First-principles data

Crystal	Case	Theory	Remark	C_Q (e²qQ/h) of ¹⁷O [MHz]
amorphous oxide of In and Ga in the atomic ratio 1:5	O atom (bonded to 1 In and 2 Ga at 1.83 to 2.07 Å), defect-free quenched configuration #3	HSE06 on r²SCAN geometries	such values missed their lab check; a learned potential made the glass	6.16